We ran r2SCAN on enargite-type copper thiophosphate (species: H2O, start: crystal) and found that its energy released on H2O uptake is 0.64 eV per molecule and its H2O mass uptake (step 1) is 0.0 %.
We ran r²SCAN+D3 on MgCl2·2H2O (C2/m, monoclinic) (species: H2O) and found that its energy released on H2O uptake is 0.84 eV per molecule and its H2O mass uptake (step 1) is 27.5 %.
We ran r2SCAN on NaBa2CuO4 (I4/mmm, tetragonal) (species: H2O) and found that its energy released on H2O uptake is 1.46 eV per molecule and its H2O mass uptake (step 1) is 8.5 %.
When AlMoCl6 (P2/c, monoclinic) (species: H2O) is calculated with r²SCAN+rVV10, the energy released on H2O uptake is 1.09 eV per molecule and the H2O mass uptake (step 1) is 32.2 %.
We ran r²SCAN+D4 on SOCl2·H2O (P21) (species: H2O) and found that its energy released on H2O uptake is 0.92 eV per molecule and its H2O mass uptake (step 1) is 18.4 %.
When SbSCl7 (P-1, triclinic) (species: H2O) is calculated with r²SCAN+D4, the energy released on H2O uptake is 1.00 eV per molecule and the H2O mass uptake (step 1) is 9.2 %.
We ran r2SCAN on LuHf2N2 (R-3m, rhombohedral) (species: H2O) and found that its energy released on H2O uptake is 5.72 eV per molecule and its H2O mass uptake (step 1) is 0.8 %.
We ran r²SCAN+rVV10 on Ba3In2O5Cl2 (I4/mmm) (species: H2O) and found that its energy released on H2O uptake is 1.32 eV per molecule and its H2O mass uptake (step 1) is 2.3 %.
We ran r²SCAN+rVV10 on BaSr3SbI5 (P2/m) (species: H2O) and found that its energy released on H2O uptake is 1.93 eV per molecule and its H2O mass uptake (step 1) is 0.8 %.